Computed values

Bi2As2Se3O4 (space group Amm2) was studied in r2SCAN+rVV10 (remark: doubtful: it includes the strain energy of another functional's geometry), where its mixing enthalpy with respect to Amm2 Bi4Se3O4 and Amm2 As4Se3O4 equals 25.09 meV per atom.